First-principles data

amorphous Al2O3 with 7.2 OH groups/nm², surface Al atom (bonded to 5 O, and to F of the adsorbate; 3.3 Å below the adsorbate-free surface's top heavy atom) beside reacted ClF3 (split into ClFO (with O from the slab, with no bond to the surface) and 2 × F (on Al)), coverage 0.90 per nm²
functional: HSE06 ΔSCF on r²SCAN+rVV10 geometries
remark: its lab check passed, but had no case like this; one small patch, and a learned potential made the glass; the surface is metastable, as it has a lower form; other products may be lower
ΔBE(Al 2p3/2) vs. the substrate peak: -0.04 eV